Simulation summary

Within optB88-vdW on rev-vdW-DF2 geometries, an ordered monolayer of the thiol C12H23F3S (R-SH → RS* + ½ H2, R = 12,12,12-trifluorododecyl) on pristine Ru(0001) (3.17 molecules per nm², 1 per cell) (remark: not checked against measurements; noisy by about 0.05 eV) is found to have a work function of the uncoated surface of 5.32 eV.
Within PBE0-D3(BJ)/SMD//B3LYP-D4, Si-Si bond cleavage in Si(SiH3)2(OH)-SiH3 (a cluster model of silicon) by HF2⁻ in aqueous solution (6 further explicit waters, etchant at 1 mol/L, associative path) (remark: this method missed its lab check) is found to have a Gibbs energy of the reactant complex relative to the separated reactants (25 °C) of 14.6 kJ/mol, a Gibbs energy of the first transition state relative to the separated reactants (Si-F forms, 25 °C) of 65.1 kJ/mol, a Gibbs energy of the intermediate relative to the separated reactants (adduct, 25 °C) of 51.4 kJ/mol, a Gibbs energy of the second transition state relative to the separated reactants (Si-Si breaks and H transfer, 25 °C) of 87.8 kJ/mol and a Gibbs energy of the product complex relative to the separated reactants (25 °C) of -53.8 kJ/mol.
the gas-phase dissociative ionization e⁻ + Rh(acac)(C2H4) → Rh(C2H4) + acac⁺ (rearranged) + 2 e⁻ (acac: acetylacetonato) was studied in B2GP-PLYP-D3(BJ)//ωB97X-D3(BJ) (remark: not checked against measurements), where its thermochemical threshold energy at 0 K equals 11.86 eV.
Within transition-state theory on r2SCAN+rVV10, one H2 molecule in amorphous SiOₓ with x = 1.5 (modelled as Si44O66) (at one cell's bottleneck, in a ring of 8 Si and 6 O atoms, centred 2.05 Å from the nearest atom of the undisturbed glass, closest contact H to O 2.05 Å) (remark: not checked against measurements; the glass is a bond-switching model; uncertain by an order of magnitude or more; a real film may be far more permeable) is found to have a log10 of the permeability in mol/(m s Pa) (that cell's, dilute gas, 25 °C) of -23.3, a log10 of the permeability in mol/(m s Pa) (that cell's, dilute gas, 200 °C) of -19.6, a log10 of the permeability in mol/(m s Pa) (that cell's, dilute gas, 400 °C) of -17.7 and a log10 of the permeability in mol/(m s Pa) (that cell's, dilute gas, 900 °C) of -15.7.
The reaction O-BCl2* + H2O → O-BCl(OH)* + HCl (co-reactant's ligand exchange; following O-H* + BCl3 → O-BCl2* + HCl; the grafted B is bonded to one O of the surface) on α-cristobalite SiO2(101) with 4.9 single silanols per nm² (1.63 nm² cell) was studied in ωB97M-V//r2SCAN+rVV10 with a CCSD(T) cluster correction (remark: not checked against measurements), where its adsorption energy before reaction (negative if bound) equals -0.89 eV, its reaction energy (from the separated reactants to the separated products) equals -0.51 eV, its reaction energy (from the separated reactants to the adsorbed products, before desorption) equals -0.84 eV and its desorption energy of the gaseous product equals 0.33 eV.
Within DFT (r2SCAN), an In atom (bonded to 5 O at 2.07 to 2.22 Å) in amorphous InGaZnO4 (a-InGaZnO4) (defect-free, quenched sample 4) (remark: such values missed their lab check, which had only other elements; a learned potential made the glass; the sign means little, as η is near 1) is found to have a quadrupole coupling C_Q of ¹¹⁵In of 250 MHz and a field-gradient asymmetry η of 0.95.
An H on metal at an O vacancy holding one H (charge -1; with two electrons trapped on metals) in In-Ga-O in the amorphous phase (In:Ga at. ratio 1:1) was studied in LAK on r2SCAN geometries (remark: such values missed their lab check, which had only other elements; a learned potential made the glass; some sites may ionize in a larger cell; most sites are probably less stable than at charge +1), where its size of the quadrupole coupling C_Q of ²H (mean over 10 sites) equals 0.074 MHz, its size of the quadrupole coupling C_Q of ²H (lowest of 10 sites) equals 0.050 MHz, its size of the quadrupole coupling C_Q of ²H (highest of 10 sites) equals 0.097 MHz and its scatter (1σ) of the size of the quadrupole coupling C_Q of ²H (over 10 sites) equals 0.015 MHz.
Within DFT (r2SCAN), the H-C pair (H_i–C_O) in monoclinic HfO2 in P21/c (charge -1, at a 4-fold site of O, C1 symmetry, atom: the defect's H, with 1 C and 3 Hf as neighbours) is found to have a single-atom (Einstein) wavenumber (stiffest axis, with all other atoms held) of 2810 cm-1, a single-atom (Einstein) wavenumber (middle axis, with all other atoms held) of 1092 cm-1 and a single-atom (Einstein) wavenumber (softest axis, with all other atoms held) of 540 cm-1.
When Mg (P63/mmc) is measured, the electron–phonon coupling constant is 0.35. Within DFT (PBEsol), hcp Mg in P63/mmc (remark: not checked against measurements) is found to have an electron-phonon coupling constant λ of 0.244, a transport electron-phonon coupling constant λ_tr (along a) of 0.204, a transport electron-phonon coupling constant λ_tr (along c) of 0.200 and a logarithmic average phonon energy ω_log of 20.5 meV.
Within r2SCAN+rVV10, silicon (100)-(2×1) with a single hydrogen on each dimer atom, after adsorbing 2.5 HCl per square nanometre (1.18 nm² cell) (remark: a rebuilt layer, which a real surface needn't reach; from a provisional projection) is found to have a mean ICOHP of the intact back bonds to Si before the modification (surface Si bonded to 1 H of the added atoms) of -5.46 eV and a mean ICOHP of the intact back bonds to Si after the modification (surface Si bonded to 1 H of the added atoms) of -5.57 eV.
splitting of BHOC(CH3)(CHC(CH3)(O))* on Mo(111) into co-product adsorbates acetylacetonate (acac*) and BH* (acac: acetylacetonate) was studied in rev-vdW-DF2 (remark: the barrier may be too low, as DFT didn't follow the whole path), where its B-O distance in the transition state (breaking bond) equals 2.18 Å, its magnitude of the transition state's imaginary frequency (rigid slab) equals 111 cm-1, its net Bader charge on the adsorbate in the transition state equals -1.83 e and its zero-point correction to the forward barrier equals -0.02 eV.
Hf(N(CH3)2)2(NH3) adsorbed on Hf/N-terminated HfN(100) was studied in r2SCAN+rVV10//rev-vdW-DF2 (remark: the same calculation in rev-vdW-DF2 missed its lab check; the program warned about an electronic state), where its formation energy (against Hf(s), CH4(g), NH3(g) and H2(g)) equals 0.21 eV.